Crystal & Space group & Case & expt. & Theory & Remark & Result \\
\hline
Al17N3O21 & P1 & carbon on the oxygen site (C_O), Wyckoff 1a (0.15, 0.9, 0.17), at the chemical potential limit that most favors the defect & - & r²SCAN with HSE06 band edges & further charges may be stable & formation energy with Fermi level at valence band top (charge +2) 1.74 eV \\
frohbergite (FeTe2) & - & at the r2SCAN geometry & band gap = 0.92 eV (thermal gap) & G0W0 from r²SCAN, plus r²SCAN's shift by spin-orbit coupling & - & calculated band gap 0.60 eV \\
Co3FePt & P21/m & - & - & r²SCAN with spin–orbit coupling & - & orbital moments (spins along [−0.71 0 1], Fe) 0.066 μB; orbital moments (spins along [−0.71 0 1], Pt) 0.097 μB; orbital moments (spins along b, Fe) 0.068 μB; orbital moments (spins along b, Pt) 0.094 μB \\
AuFeO & Cm & - & - & DFT (r2SCAN) & - & elastic constant (C22) 114 GPa \\